{"compound": "theta-tantalum nitride", "method": "RPBE", "computed electronic band gap [eV]": 0.00, "experiment": "TaN (ε, hexagonal B35): band gap = 0 eV (a metal, no gap)"}